Computed values

Task: estimate the mBJ result for orthorhombic Cu₂CdSiTe₄ [Ama2].
Answer: strong-absorption onset (α = 10 μm⁻¹) 1.511 eV, R at 589 nm 28.62 %, RI at 589 nm 3.128, absorption index k at 589 nm 0.698, RI at 193 nm 1.773 and absorption index k at 193 nm 2.130

As measured, ZnS (phase not stated) has a hole mass of 0.58 m_e.
Q: What does GGA-PBEsol give for 6H-ZnS [P6₃mc]?
A: The mh* (harmonic average over directions) is 0.389 m_e.

Task: estimate the HSE06 result for monoclinic CoPt₂Ni₈ [C2/m] (-1% (010) biaxial strain).
Answer: theoretical band-gap energy 0.00 eV

Q: What does GGA-PBEsol give for hexagonal BeAl₂P₂ [P6₃/mmc] (remark: doubtful: the cell is unstable against strain in DFT)?
A: The bulk modulus K is 82 GPa.

Task: estimate the r2SCAN-L result for alpha2-Ti₃Al (biaxially strained by +2.4% in the (10-10) plane, cell otherwise fixed).
Answer: strain-induced change in total energy 14.71 meV atom⁻¹ and average in-plane stress (tensile positive) 6.247 GPa

Task: estimate the r²SCAN result for tetragonal SnPtS₄ [P-4m2].
Answer: E_form -0.50 eV per atom

Task: estimate the HSE06 result for trigonal Ba₂PbMnO₆ [P-3m1] (two-up, one-down spin sequence).
Answer: magnetization M 0.10 μB per atom

Measurements on Ti (P63/mmc) find a longitudinal speed of sound of 6100 m/s (typical value) and a transverse speed of sound of 3182 m/s (293 K). Measurements on Ti (phase not stated) find a Debye temperature of 420 K (mostly from low-temperature calorimetry).
Task: estimate the EAM (force field) result for fcc Ti.
Answer: longitudinal wave velocity of the polycrystalline aggregate 5.697 km s⁻¹, transverse wave speed cT in a polycrystalline solid 2.770 km s⁻¹ and ΘD (elastic) 354.1 K

Q: What does GGA-PBEsol give for rhombohedral SrLaPSe [R3m] (remark: without LO-TO splitting)?
A: The highest optical phonon frequency at Γ is 241 cm⁻¹.

Task: estimate the r2SCAN+D3(BJ) result for triclinic C₆H₄S₄ [P-1] (under 4 GPa pressure) (remark: without LO-TO splitting).
Answer: highest optical phonon frequency at Γ 3270 cm⁻¹

Task: estimate the GGA-PBEsol result for CoIrPt2Cu2 [C2/m].
Answer: volume per atom 13.2 Å³/atom

Q: What does MACE-MPA-0 (machine-learned potential) give for tetragonal Pt₅Cu₃ [P4/mmm] (remark: without LO-TO splitting)?
A: The highest optical phonon frequency at Γ is 203 cm⁻¹.

Task: estimate the LDA result for CH3SiNO [Pnma] (-1% biaxial strain in the (001) plane).
Answer: theoretical band-gap energy 5.39 eV

Task: estimate the r²SCAN result for monoclinic Sn₄GeSiC₂ [Pm] (under 8 GPa pressure).
Answer: lattice parameter a 6.340 angstrom, b-axis length 3.749 angstrom, c 6.786 angstrom, mass per unit volume 6.173 g cm⁻³, average distance from each atom to its closest neighbor 2.080 angstrom and shortest Sn–neighbor distance in the first coordination shell 2.185 angstrom

Task: estimate the PET-MAD-S 1.6 (machine-learned potential) result for tetragonal HfRh₂Cu [P4/mmm] (remark: without LO-TO splitting).
Answer: highest optical phonon frequency at Γ 221 cm⁻¹

Q: What does HSE06 give for Ge9C7 [P3m1]?
A: The N(E) within ~0.4 eV of EF is 0.185 states/eV per atom.

Task: estimate the HSE06 result for tetragonal YSc₂SnC [P4/mmm].
Answer: bulk modulus K 101 GPa

Task: estimate the optB88-vdW result for triclinic C₂₃H₁₂F₃NO₆Te₄ [P-1] (remark: doubtful: it includes the strain energy of another functional's geometry).
Answer: E_form -0.26 eV per atom

Q: What does GGA-PBEsol give for monoclinic W₅Co₂Ni₅ [C2/m]?
A: The E_form is 0.05 eV per atom.

Task: estimate the PET-OMAD-S (machine-learned potential) result for rhombohedral KRhS₂ [R3m].
Answer: frequency of the lowest Γ-point optical mode (negative values denote imaginary frequencies) 109.3 cm⁻¹

Q: What does r²SCAN give for tetragonal SmSeF [P4/nmm] (remark: doubtful: it includes the strain energy of another functional's geometry)?
A: The E_form is -3.02 eV per atom.

Task: estimate the GGA-PBEsol result for CaZn [Pnma].
Answer: N(E) within ~0.2 eV of EF 0.777 states/eV per atom

Task: estimate the PET-MAD-S 1.6 (machine-learned potential) result for cubic BeCd₃S₄ [P-43m].
Answer: longitudinal wave velocity of the polycrystalline aggregate 4.775 km s⁻¹, transverse wave speed cT in a polycrystalline solid 2.352 km s⁻¹ and ΘD (elastic) 280.4 K

Task: estimate the PET-OMat-S (machine-learned potential) result for trigonal AgCuBrI [P3m1] (remark: without LO-TO splitting).
Answer: highest optical phonon frequency at Γ 147 cm⁻¹